Computed values

We ran HSEsol on monoclinic indium germanate and found that its energy of formation is -1.8 eV per atom. We ran r²SCAN+rVV10 on BaLa3Te4 (Cmmm) and found that its energy of formation is -1.9 eV per atom. When ordered AgI0.8Cl0.2 (R3m) is calculated with DFT-r2SCAN, the energy of formation is -0.4 eV per atom. When H-lanthanum borate is calculated with DFT-HSE06, the energy of formation is -3.2 eV per atom. We ran r²SCANh on GaSb3O6 (Cc) and found that its energy of formation is -1.5 eV per atom. When SrMgN (Cmcm) is calculated with DFT-r2SCAN, the energy of formation is -0.7 eV per atom. When ordered ZnTe0.125S0.875 (F-43m) is calculated with DFT-HSE06, the energy of formation is -0.9 eV per atom. When KCu2VS4 (Ama2) is calculated with r²SCAN+rVV10, the energy of formation is -1.0 eV per atom. When AgBSe2 (I-42d) is calculated with DFT-r2SCAN, the energy of formation is -0.1 eV per atom. We ran r²SCAN+rVV10 on La4P3Se (Cmmm) and found that its energy of formation is -2.0 eV per atom. When Zr7Ir3 (P6_3mc) is calculated with DFT-r2SCAN, the energy of formation is -0.7 eV per atom. We ran r²SCAN+rVV10 on Ag3PSe4 (Pmn2_1) and found that its energy of formation is -0.1 eV per atom. When scheelite-type samarium arsenate is calculated with DFT-r2SCAN, the energy of formation is -2.6 eV per atom. We ran DFT-r2SCAN on Ti5Os (C2/m) and found that its energy of formation is -0.3 eV per atom. We ran DFT-r2SCAN on Pb4SnS5 (R-3m) and found that its energy of formation is -0.6 eV per atom. We ran DFT-r2SCAN on NiV2Te2O10 (P-1) and found that its energy of formation is -1.8 eV per atom. When chalcopyrite ZnGeSb2 is calculated with HSEsol, the energy of formation is 0.0 eV per atom. When double perovskite Ba2ScSbO6 is calculated with DFT-r2SCAN, the energy of formation is -3.0 eV per atom. When AgMg2AlSe4 (I-42m) is calculated with r²SCAN+rVV10, the energy of formation is -1.1 eV per atom. We ran DFT-r2SCAN on Ca2Pd3Sb4 (I4/mmm) and found that its energy of formation is -0.8 eV per atom. When Sr3AlO (Pm-3m) is calculated with DFT-r2SCAN, the energy of formation is -1.3 eV per atom. When KGeON (Pca2_1) is calculated with DFT-r2SCAN, the energy of formation is -1.2 eV per atom. When La2Ir9B6 (P6/mmm) is calculated with DFT-r2SCAN, the energy of formation is -0.7 eV per atom. We ran DFT-r2SCAN on cubic BaSnO3 (Pm-3m) and found that its energy of formation is -2.5 eV per atom. We ran DFT-r2SCAN on Hf2ZrSi2 (P4/mbm) and found that its energy of formation is -0.9 eV per atom. When Cu2SiTe3 (Cc) is calculated with DFT-r2SCAN, the energy of formation is -0.1 eV per atom. We ran rev-vdW-DF2 on Pr2Th3 (R-3m) and found that its energy of formation is 0.0 eV per atom. When CaZnGe (P6_3/mmc) is calculated with DFT-r2SCAN, the energy of formation is -0.6 eV per atom. When α-B2O3 (P3121) is calculated with DFT-r2SCAN, the energy of formation is -2.5 eV per atom. When it is measured, the formation enthalpy is -1272.8 kJ/mol (α (hexagonal), single crystal). We ran DFT-PBEsol on Ti2CdC MAX phase and found that its energy of formation is -0.6 eV per atom. When Y6N5 (C2/m) is calculated with DFT-r2SCAN, the energy of formation is -1.8 eV per atom. When La3ZnO (Imma) is calculated with r²SCAN+rVV10, the energy of formation is -1.4 eV per atom.